{"compound": "Na2TlNbO4", "space_group": "I-42m", "method": "PBEsol", "volume [Å³ per atom]": 16.3}
{"compound": "Ba2P", "space_group": "Fd-3m", "system": "(001) surface, 6.6 Å film", "method": "r2SCAN", "mean distance to the nearest neighbour [Å]": 3.096, "distance between the film's outermost nuclei [Å]": 3.396, "shortest distance between two atoms [Å]": 3.084}
{"compound": "Nb3Rh7", "space_group": "P-1", "system": "point defect N_i (q = 0), 30-site supercell, μ_Nb at the Nb-rich limit", "method": "r2SCAN", "formation energy [eV]": -0.20}
{"compound": "Y4FeZn3", "space_group": "P4/mmm", "system": "point defect Mg_Zn (14-fold site), sublattice concentration 1/12", "method": "r2SCAN", "remark": "doubtful", "substitution energy [eV]": 0.42}